Relaxed structures from a DFT study of the etch step *SnBr + HBr(g) → *SnBr-Br + H (on 1 O) (HBr splitting its H-Br bond; once the site has reacted with 1 HBr) on bare rutile SnO2(110)

They can include metastable forms, forms that only their symmetry keeps from distorting, and reference structures, such as a clean host or a free molecule. Many lattices were held, and may come from another functional. Learned potentials proposed many of the starting structures, and made any amorphous part.

A slab (1 Br, 1 H, 96 O and 48 Sn atoms), relaxed in r2SCAN+rVV10 with the first 72 atoms held:
146
Lattice="11.7086 0 0 4.0184 10.9974 0 0 0 30" pbc="T T F"
O 7.163 0.916 6
O 9.784 2.749 6
O 12.405 4.582 6
O 3.318 6.415 6
O 5.939 8.248 6
O 8.56 10.081 6
Sn 5.852 0 7.164
Sn 8.473 1.833 7.164
Sn 11.095 3.666 7.164
Sn 13.716 5.498 7.164
Sn 4.628 7.331 7.164
Sn 7.25 9.164 7.164
O 9.682 0.104 7.285
O 4.644 1.728 7.286
O 12.303 1.937 7.285
O 7.265 3.561 7.286
O 3.216 3.77 7.285
O 9.886 5.394 7.286
O 5.837 5.603 7.285
O 12.507 7.226 7.286
O 8.458 7.436 7.285
O 3.42 9.059 7.286
O 11.079 9.269 7.285
O 6.041 10.892 7.286
Sn 11.706 0 7.57
Sn 2.619 1.833 7.57
Sn 5.24 3.666 7.57
Sn 7.861 5.498 7.57
Sn 10.482 7.331 7.57
Sn 13.104 9.164 7.57
O 7.163 0.916 8.616
O 9.784 2.749 8.616
O 12.405 4.582 8.616
O 3.318 6.415 8.616
O 5.939 8.248 8.616
O 8.56 10.08 8.616
O 11.706 0 9.556
O 2.619 1.833 9.556
O 5.24 3.666 9.556
O 7.861 5.499 9.556
O 10.482 7.332 9.556
O 13.103 9.165 9.556
Sn 7.163 0.916 10.634
Sn 9.784 2.749 10.634
Sn 12.405 4.582 10.634
Sn 3.317 6.415 10.634
Sn 5.939 8.248 10.634
Sn 8.56 10.081 10.634
O 9.226 0.756 10.745
O 5.099 1.077 10.744
O 11.847 2.589 10.745
O 7.72 2.91 10.744
O 2.76 4.421 10.745
O 10.341 4.743 10.744
O 5.381 6.254 10.745
O 12.962 6.576 10.744
O 8.002 8.087 10.745
O 3.875 8.409 10.744
O 10.623 9.92 10.745
O 6.496 10.242 10.744
Sn 1.308 0.916 10.898
Sn 3.929 2.749 10.898
Sn 6.551 4.582 10.898
Sn 9.172 6.415 10.898
Sn 11.793 8.248 10.898
Sn 14.414 10.081 10.898
O 11.706 0 12.166
O 2.619 1.833 12.166
O 5.24 3.666 12.166
O 7.861 5.498 12.166
O 10.482 7.331 12.166
O 13.104 9.164 12.166
O 7.195 0.924 12.731
O 12.387 4.554 12.731
O 3.314 6.424 12.719
O 5.933 8.256 12.724
O 8.553 10.087 12.719
O 9.791 2.738 12.755
Sn 5.859 0.006 13.974
Sn 13.708 5.493 13.973
Sn 4.627 7.329 13.993
Sn 7.252 9.164 13.993
O 4.687 1.676 14.123
Sn 8.491 1.846 14.066
Sn 11.075 3.654 14.065
O 3.18 3.829 14.133
O 5.794 5.662 14.139
O 12.542 7.168 14.123
O 8.418 7.496 14.139
O 11.036 9.322 14.133
O 9.654 0.151 14.192
Sn 2.629 1.837 14.235
O 12.269 1.979 14.192
O 7.301 3.512 14.159
O 9.92 5.343 14.158
O 3.461 9.007 14.161
Sn 13.096 9.156 14.235
O 6.077 10.836 14.161
Sn 5.242 3.667 14.258
Sn 7.86 5.5 14.26
Sn 10.481 7.33 14.258
Sn 4.019 10.994 14.255
O 7.135 0.9 15.331
O 12.428 4.602 15.331
O 3.311 6.422 15.338
O 5.937 8.25 15.34
O 8.555 10.089 15.338
O 9.78 2.755 15.442
O 2.692 1.821 16.251
O 5.218 3.684 16.282
O 7.831 5.543 16.279
O 10.474 7.357 16.282
O 13.09 9.091 16.251
O 4.055 10.942 16.322
Sn 7.157 0.906 17.317
Sn 12.416 4.585 17.317
Sn 3.316 6.423 17.326
Sn 5.948 8.234 17.323
Sn 8.553 10.086 17.326
O 9.179 0.747 17.464
O 11.871 2.63 17.468
O 7.707 2.833 17.525
Sn 9.779 2.755 17.546
O 10.417 4.728 17.529
Sn 1.362 0.964 17.617
O 5.128 1.016 17.636
O 2.73 4.479 17.617
O 5.331 6.315 17.634
O 13.009 6.528 17.636
O 7.963 8.155 17.633
O 3.919 8.383 17.635
O 10.579 9.969 17.616
Sn 14.351 10.047 17.617
O 6.505 10.191 17.636
Sn 6.557 4.569 17.728
Sn 9.182 6.405 17.729
Sn 11.776 8.236 17.75
Sn 3.947 2.762 17.751
O 11.694 0.017 18.911
O 2.605 1.823 18.888
O 5.24 3.684 18.922
O 7.872 5.484 18.893
O 10.466 7.339 18.921
O 13.117 9.175 18.888
H 11.279 0.61 19.571
Br 9.896 2.569 20.087

A slab (2 Br, 2 H, 96 O and 48 Sn atoms), relaxed in r2SCAN+rVV10 with the first 72 atoms held:
148
Lattice="11.7086 0 0 4.0184 10.9974 0 0 0 30" pbc="T T F"
O 7.163 0.916 6
O 9.784 2.749 6
O 12.405 4.582 6
O 3.318 6.415 6
O 5.939 8.248 6
O 8.56 10.081 6
Sn 5.852 0 7.164
Sn 8.473 1.833 7.164
Sn 11.095 3.666 7.164
Sn 13.716 5.498 7.164
Sn 4.628 7.331 7.164
Sn 7.25 9.164 7.164
O 9.682 0.104 7.285
O 4.644 1.728 7.286
O 12.303 1.937 7.285
O 7.265 3.561 7.286
O 3.216 3.77 7.285
O 9.886 5.394 7.286
O 5.837 5.603 7.285
O 12.507 7.226 7.286
O 8.458 7.436 7.285
O 3.42 9.059 7.286
O 11.079 9.269 7.285
O 6.041 10.892 7.286
Sn 11.706 0 7.57
Sn 2.619 1.833 7.57
Sn 5.24 3.666 7.57
Sn 7.861 5.498 7.57
Sn 10.482 7.331 7.57
Sn 13.104 9.164 7.57
O 7.163 0.916 8.616
O 9.784 2.749 8.616
O 12.405 4.582 8.616
O 3.318 6.415 8.616
O 5.939 8.248 8.616
O 8.56 10.08 8.616
O 11.706 0 9.556
O 2.619 1.833 9.556
O 5.24 3.666 9.556
O 7.861 5.499 9.556
O 10.482 7.332 9.556
O 13.103 9.165 9.556
Sn 7.163 0.916 10.634
Sn 9.784 2.749 10.634
Sn 12.405 4.582 10.634
Sn 3.317 6.415 10.634
Sn 5.939 8.248 10.634
Sn 8.56 10.081 10.634
O 9.226 0.756 10.745
O 5.099 1.077 10.744
O 11.847 2.589 10.745
O 7.72 2.91 10.744
O 2.76 4.421 10.745
O 10.341 4.743 10.744
O 5.381 6.254 10.745
O 12.962 6.576 10.744
O 8.002 8.087 10.745
O 3.875 8.409 10.744
O 10.623 9.92 10.745
O 6.496 10.242 10.744
Sn 1.308 0.916 10.898
Sn 3.929 2.749 10.898
Sn 6.551 4.582 10.898
Sn 9.172 6.415 10.898
Sn 11.793 8.248 10.898
Sn 14.414 10.081 10.898
O 11.706 0 12.166
O 2.619 1.833 12.166
O 5.24 3.666 12.166
O 7.861 5.498 12.166
O 10.482 7.331 12.166
O 13.104 9.164 12.166
O 9.762 2.724 12.74
O 12.399 4.57 12.718
O 3.311 6.431 12.721
O 5.929 8.261 12.717
O 8.576 10.11 12.729
O 7.176 0.915 12.76
Sn 11.077 3.657 13.987
Sn 13.712 5.498 13.982
Sn 4.628 7.334 13.992
Sn 7.258 9.172 13.967
Sn 5.873 0.015 14.065
Sn 8.457 1.826 14.087
O 3.176 3.833 14.12
O 9.921 5.339 14.144
O 5.795 5.667 14.129
O 12.542 7.164 14.131
O 8.417 7.494 14.128
O 11.038 9.316 14.145
O 9.657 0.152 14.195
O 4.682 1.682 14.159
Sn 2.624 1.841 14.232
O 12.262 1.984 14.165
O 7.299 3.516 14.169
O 3.462 9.011 14.17
Sn 13.094 9.16 14.235
O 6.071 10.841 14.168
Sn 11.708 0.001 14.252
Sn 5.24 3.672 14.261
Sn 7.858 5.504 14.252
Sn 10.477 7.33 14.253
O 12.415 4.572 15.322
O 3.315 6.418 15.34
O 5.944 8.251 15.328
O 8.526 10.066 15.326
O 7.169 0.9 15.449
O 9.814 2.76 15.365
O 2.614 1.89 16.249
O 13.095 9.101 16.247
O 5.196 3.732 16.28
O 7.833 5.557 16.273
O 10.48 7.308 16.276
O 4.049 10.974 16.331
Sn 12.418 4.58 17.301
Sn 3.314 6.422 17.328
Sn 5.94 8.243 17.309
Sn 8.547 10.086 17.311
Sn 9.765 2.78 17.375
O 9.264 0.815 17.542
O 5.068 1.018 17.484
O 7.751 2.889 17.457
O 10.55 9.91 17.477
Sn 7.156 0.905 17.565
Sn 1.363 0.966 17.622
O 11.82 2.634 17.624
O 2.722 4.478 17.637
O 10.409 4.717 17.577
O 5.331 6.325 17.648
O 13.001 6.526 17.619
O 7.949 8.158 17.641
O 3.912 8.387 17.612
Sn 14.346 10.055 17.604
O 6.497 10.195 17.616
Sn 3.952 2.753 17.739
Sn 6.56 4.577 17.719
Sn 9.166 6.425 17.709
Sn 11.758 8.241 17.738
O 2.602 1.828 18.893
O 5.251 3.676 18.907
O 7.876 5.495 18.894
O 10.482 7.291 18.922
O 13.121 9.162 18.869
O 4.048 10.95 18.914
H 11.459 0.34 19.752
Br 7.083 0.78 20.093
Br 9.626 3.026 20.323
H 10.249 4.317 20.259

A slab (2 Br, 2 H, 96 O and 48 Sn atoms), relaxed in r2SCAN+rVV10 with the first 72 atoms held:
148
Lattice="11.7086 0 0 4.0184 10.9974 0 0 0 30" pbc="T T F"
O 7.163 0.916 6
O 9.784 2.749 6
O 12.405 4.582 6
O 3.318 6.415 6
O 5.939 8.248 6
O 8.56 10.081 6
Sn 5.852 0 7.164
Sn 8.473 1.833 7.164
Sn 11.095 3.666 7.164
Sn 13.716 5.498 7.164
Sn 4.628 7.331 7.164
Sn 7.25 9.164 7.164
O 9.682 0.104 7.285
O 4.644 1.728 7.286
O 12.303 1.937 7.285
O 7.265 3.561 7.286
O 3.216 3.77 7.285
O 9.886 5.394 7.286
O 5.837 5.603 7.285
O 12.507 7.226 7.286
O 8.458 7.436 7.285
O 3.42 9.059 7.286
O 11.079 9.269 7.285
O 6.041 10.892 7.286
Sn 11.706 0 7.57
Sn 2.619 1.833 7.57
Sn 5.24 3.666 7.57
Sn 7.861 5.498 7.57
Sn 10.482 7.331 7.57
Sn 13.104 9.164 7.57
O 7.163 0.916 8.616
O 9.784 2.749 8.616
O 12.405 4.582 8.616
O 3.318 6.415 8.616
O 5.939 8.248 8.616
O 8.56 10.08 8.616
O 11.706 0 9.556
O 2.619 1.833 9.556
O 5.24 3.666 9.556
O 7.861 5.499 9.556
O 10.482 7.332 9.556
O 13.103 9.165 9.556
Sn 7.163 0.916 10.634
Sn 9.784 2.749 10.634
Sn 12.405 4.582 10.634
Sn 3.317 6.415 10.634
Sn 5.939 8.248 10.634
Sn 8.56 10.081 10.634
O 9.226 0.756 10.745
O 5.099 1.077 10.744
O 11.847 2.589 10.745
O 7.72 2.91 10.744
O 2.76 4.421 10.745
O 10.341 4.743 10.744
O 5.381 6.254 10.745
O 12.962 6.576 10.744
O 8.002 8.087 10.745
O 3.875 8.409 10.744
O 10.623 9.92 10.745
O 6.496 10.242 10.744
Sn 1.308 0.916 10.898
Sn 3.929 2.749 10.898
Sn 6.551 4.582 10.898
Sn 9.172 6.415 10.898
Sn 11.793 8.248 10.898
Sn 14.414 10.081 10.898
O 11.706 0 12.166
O 2.619 1.833 12.166
O 5.24 3.666 12.166
O 7.861 5.498 12.166
O 10.482 7.331 12.166
O 13.104 9.164 12.166
O 12.385 4.566 12.721
O 3.312 6.436 12.716
O 5.927 8.265 12.715
O 8.574 10.114 12.724
O 7.185 0.927 12.765
O 9.753 2.722 12.763
Sn 11.061 3.653 14.011
Sn 13.713 5.497 13.962
Sn 4.628 7.337 13.989
Sn 7.259 9.174 13.96
Sn 5.875 0.02 14.055
Sn 8.461 1.828 14.135
O 3.175 3.835 14.104
O 5.791 5.669 14.12
O 12.545 7.161 14.133
O 8.418 7.497 14.121
O 11.038 9.316 14.138
Sn 11.706 0.006 14.244
O 9.659 0.152 14.197
O 4.676 1.685 14.159
Sn 2.621 1.846 14.223
O 12.26 1.987 14.161
O 7.298 3.519 14.188
O 9.918 5.34 14.153
O 3.465 9.014 14.171
Sn 13.093 9.161 14.235
O 6.071 10.843 14.172
Sn 5.238 3.673 14.261
Sn 7.855 5.508 14.256
Sn 10.477 7.333 14.253
O 12.437 4.556 15.312
O 3.317 6.417 15.336
O 5.947 8.25 15.324
O 8.523 10.062 15.317
O 7.148 0.895 15.445
O 9.833 2.755 15.441
O 2.588 1.902 16.24
O 13.104 9.107 16.242
O 0.04 0.006 16.322
O 5.151 3.763 16.276
O 7.81 5.581 16.274
O 10.499 7.302 16.273
Sn 12.407 4.734 17.264
Sn 3.334 6.444 17.323
Sn 5.957 8.218 17.303
Sn 8.557 10.072 17.3
O 5.029 1.018 17.441
O 7.66 2.887 17.405
O 10.545 9.913 17.443
O 9.22 0.812 17.454
Sn 9.656 2.814 17.493
O 10.421 4.725 17.461
Sn 1.424 0.884 17.596
Sn 7.122 0.902 17.569
O 2.689 4.514 17.64
O 13.033 6.612 17.618
O 7.962 8.144 17.643
O 3.927 8.41 17.597
Sn 14.337 10.084 17.599
O 6.516 10.155 17.626
O 11.931 2.691 17.744
Sn 3.927 2.766 17.733
Sn 6.535 4.58 17.722
O 5.332 6.33 17.678
Sn 9.175 6.416 17.717
Sn 11.757 8.28 17.741
H 11.809 2.722 18.738
O 2.589 1.813 18.883
O 5.198 3.71 18.904
O 7.903 5.438 18.878
O 10.5 7.292 18.906
O 13.111 9.21 18.869
O 4.037 10.993 18.9
H 11.358 0.507 19.64
Br 6.948 0.796 20.066
Br 10.085 2.78 20.064

A slab (2 Br, 2 H, 96 O and 48 Sn atoms), relaxed in r2SCAN+rVV10 with the first 72 atoms held:
148
Lattice="11.7086 0 0 4.0184 10.9974 0 0 0 30" pbc="T T F"
O 7.163 0.916 6
O 9.784 2.749 6
O 12.405 4.582 6
O 3.318 6.415 6
O 5.939 8.248 6
O 8.56 10.081 6
Sn 5.852 0 7.164
Sn 8.473 1.833 7.164
Sn 11.095 3.666 7.164
Sn 13.716 5.498 7.164
Sn 4.628 7.331 7.164
Sn 7.25 9.164 7.164
O 9.682 0.104 7.285
O 4.644 1.728 7.286
O 12.303 1.937 7.285
O 7.265 3.561 7.286
O 3.216 3.77 7.285
O 9.886 5.394 7.286
O 5.837 5.603 7.285
O 12.507 7.226 7.286
O 8.458 7.436 7.285
O 3.42 9.059 7.286
O 11.079 9.269 7.285
O 6.041 10.892 7.286
Sn 11.706 0 7.57
Sn 2.619 1.833 7.57
Sn 5.24 3.666 7.57
Sn 7.861 5.498 7.57
Sn 10.482 7.331 7.57
Sn 13.104 9.164 7.57
O 7.163 0.916 8.616
O 9.784 2.749 8.616
O 12.405 4.582 8.616
O 3.318 6.415 8.616
O 5.939 8.248 8.616
O 8.56 10.08 8.616
O 11.706 0 9.556
O 2.619 1.833 9.556
O 5.24 3.666 9.556
O 7.861 5.499 9.556
O 10.482 7.332 9.556
O 13.103 9.165 9.556
Sn 7.163 0.916 10.634
Sn 9.784 2.749 10.634
Sn 12.405 4.582 10.634
Sn 3.317 6.415 10.634
Sn 5.939 8.248 10.634
Sn 8.56 10.081 10.634
O 9.226 0.756 10.745
O 5.099 1.077 10.744
O 11.847 2.589 10.745
O 7.72 2.91 10.744
O 2.76 4.421 10.745
O 10.341 4.743 10.744
O 5.381 6.254 10.745
O 12.962 6.576 10.744
O 8.002 8.087 10.745
O 3.875 8.409 10.744
O 10.623 9.92 10.745
O 6.496 10.242 10.744
Sn 1.308 0.916 10.898
Sn 3.929 2.749 10.898
Sn 6.551 4.582 10.898
Sn 9.172 6.415 10.898
Sn 11.793 8.248 10.898
Sn 14.414 10.081 10.898
O 11.706 0 12.166
O 2.619 1.833 12.166
O 5.24 3.666 12.166
O 7.861 5.498 12.166
O 10.482 7.331 12.166
O 13.104 9.164 12.166
O 9.762 2.724 12.74
O 12.4 4.571 12.717
O 3.311 6.431 12.721
O 5.928 8.262 12.717
O 8.576 10.11 12.729
O 7.175 0.915 12.76
Sn 11.077 3.658 13.985
Sn 13.712 5.499 13.981
Sn 4.628 7.335 13.992
Sn 7.257 9.173 13.967
Sn 5.872 0.016 14.066
Sn 8.456 1.826 14.087
O 3.176 3.834 14.12
O 9.92 5.34 14.143
O 5.794 5.668 14.129
O 12.541 7.165 14.132
O 8.417 7.495 14.128
O 11.037 9.316 14.145
O 9.656 0.153 14.194
O 4.682 1.683 14.159
Sn 2.624 1.842 14.232
O 12.263 1.985 14.164
O 7.298 3.516 14.17
O 3.461 9.012 14.17
Sn 13.093 9.16 14.235
O 6.071 10.842 14.167
Sn 11.707 0.002 14.251
Sn 5.239 3.673 14.261
Sn 7.858 5.505 14.253
Sn 10.477 7.33 14.254
O 12.413 4.575 15.32
O 3.315 6.42 15.34
O 5.943 8.252 15.329
O 8.525 10.068 15.328
O 7.168 0.9 15.449
O 9.812 2.763 15.361
O 2.615 1.89 16.248
O 13.094 9.1 16.247
O 5.194 3.733 16.281
O 7.833 5.56 16.274
O 10.478 7.309 16.277
O 4.049 10.975 16.329
Sn 12.417 4.585 17.299
Sn 3.313 6.424 17.327
Sn 5.939 8.245 17.311
Sn 8.545 10.089 17.312
Sn 9.765 2.782 17.371
O 9.261 0.816 17.532
O 5.066 1.02 17.491
O 7.751 2.892 17.456
O 10.548 9.915 17.482
Sn 7.154 0.909 17.565
Sn 1.36 0.97 17.621
O 11.82 2.637 17.612
O 2.721 4.482 17.636
O 10.409 4.717 17.58
O 5.329 6.327 17.65
O 13 6.529 17.618
O 7.947 8.16 17.644
O 3.91 8.389 17.613
Sn 14.344 10.057 17.603
O 6.494 10.199 17.618
Sn 3.948 2.756 17.739
Sn 6.558 4.579 17.72
Sn 9.165 6.426 17.714
Sn 11.757 8.245 17.739
O 2.592 1.839 18.892
O 5.247 3.679 18.908
O 7.876 5.493 18.897
O 10.483 7.294 18.923
O 13.118 9.169 18.87
O 4.043 10.957 18.913
H 11.445 0.361 19.742
Br 7.098 0.808 20.096
Br 9.67 2.979 20.321
H 10.388 4.221 20.29

A slab (2 Br, 2 H, 96 O and 48 Sn atoms), relaxed in r2SCAN+rVV10 with the first 72 atoms held:
148
Lattice="11.7086 0 0 4.0184 10.9974 0 0 0 30" pbc="T T F"
O 7.163 0.916 6
O 9.784 2.749 6
O 12.405 4.582 6
O 3.318 6.415 6
O 5.939 8.248 6
O 8.56 10.081 6
Sn 5.852 0 7.164
Sn 8.473 1.833 7.164
Sn 11.095 3.666 7.164
Sn 13.716 5.498 7.164
Sn 4.628 7.331 7.164
Sn 7.25 9.164 7.164
O 9.682 0.104 7.285
O 4.644 1.728 7.286
O 12.303 1.937 7.285
O 7.265 3.561 7.286
O 3.216 3.77 7.285
O 9.886 5.394 7.286
O 5.837 5.603 7.285
O 12.507 7.226 7.286
O 8.458 7.436 7.285
O 3.42 9.059 7.286
O 11.079 9.269 7.285
O 6.041 10.892 7.286
Sn 11.706 0 7.57
Sn 2.619 1.833 7.57
Sn 5.24 3.666 7.57
Sn 7.861 5.498 7.57
Sn 10.482 7.331 7.57
Sn 13.104 9.164 7.57
O 7.163 0.916 8.616
O 9.784 2.749 8.616
O 12.405 4.582 8.616
O 3.318 6.415 8.616
O 5.939 8.248 8.616
O 8.56 10.08 8.616
O 11.706 0 9.556
O 2.619 1.833 9.556
O 5.24 3.666 9.556
O 7.861 5.499 9.556
O 10.482 7.332 9.556
O 13.103 9.165 9.556
Sn 7.163 0.916 10.634
Sn 9.784 2.749 10.634
Sn 12.405 4.582 10.634
Sn 3.317 6.415 10.634
Sn 5.939 8.248 10.634
Sn 8.56 10.081 10.634
O 9.226 0.756 10.745
O 5.099 1.077 10.744
O 11.847 2.589 10.745
O 7.72 2.91 10.744
O 2.76 4.421 10.745
O 10.341 4.743 10.744
O 5.381 6.254 10.745
O 12.962 6.576 10.744
O 8.002 8.087 10.745
O 3.875 8.409 10.744
O 10.623 9.92 10.745
O 6.496 10.242 10.744
Sn 1.308 0.916 10.898
Sn 3.929 2.749 10.898
Sn 6.551 4.582 10.898
Sn 9.172 6.415 10.898
Sn 11.793 8.248 10.898
Sn 14.414 10.081 10.898
O 11.706 0 12.166
O 2.619 1.833 12.166
O 5.24 3.666 12.166
O 7.861 5.498 12.166
O 10.482 7.331 12.166
O 13.104 9.164 12.166
O 9.762 2.723 12.74
O 12.4 4.569 12.718
O 3.312 6.43 12.72
O 5.929 8.26 12.717
O 8.576 10.109 12.729
O 7.175 0.914 12.759
Sn 11.077 3.657 13.985
Sn 13.712 5.498 13.981
Sn 4.629 7.334 13.992
Sn 7.258 9.172 13.968
Sn 5.872 0.015 14.064
Sn 8.456 1.825 14.086
O 3.176 3.833 14.122
O 9.921 5.339 14.142
O 5.795 5.667 14.131
O 12.542 7.164 14.129
O 8.417 7.494 14.129
O 11.037 9.316 14.146
O 9.657 0.152 14.195
O 4.682 1.682 14.156
Sn 2.625 1.841 14.232
O 12.263 1.984 14.166
O 7.299 3.516 14.168
O 3.462 9.011 14.168
Sn 13.094 9.159 14.235
O 6.071 10.841 14.165
Sn -0.001 0.001 14.251
Sn 5.24 3.672 14.261
Sn 7.859 5.504 14.254
Sn 10.477 7.329 14.254
O 12.412 4.575 15.32
O 3.314 6.42 15.34
O 5.943 8.252 15.329
O 8.525 10.068 15.327
O 7.167 0.902 15.448
O 9.812 2.764 15.362
O 2.617 1.885 16.249
O 13.097 9.097 16.247
O 5.197 3.728 16.281
O 7.837 5.555 16.275
O 10.48 7.303 16.278
O 4.05 10.972 16.329
Sn 12.417 4.583 17.299
Sn 3.313 6.423 17.327
Sn 5.94 8.242 17.311
Sn 8.546 10.085 17.312
Sn 9.767 2.778 17.371
O 9.261 0.813 17.528
O 5.066 1.017 17.492
O 7.754 2.89 17.463
O 10.551 9.915 17.477
Sn 7.155 0.907 17.562
Sn 1.361 0.966 17.622
O 11.821 2.634 17.611
O 2.722 4.48 17.633
O 10.411 4.713 17.593
O 5.329 6.324 17.646
O 13 6.527 17.62
O 7.949 8.157 17.641
O 3.912 8.387 17.615
Sn 14.346 10.055 17.604
O 6.496 10.196 17.619
Sn 3.949 2.754 17.741
Sn 6.559 4.577 17.719
Sn 9.167 6.421 17.72
Sn 11.757 8.243 17.737
O 2.589 1.84 18.894
O 5.249 3.676 18.908
O 7.87 5.494 18.899
O 10.481 7.301 18.924
O 13.119 9.166 18.869
O 4.043 10.956 18.916
H 11.429 0.38 19.729
Br 7.099 0.807 20.094
Br 9.678 2.911 20.332
H 10.546 4.053 20.356
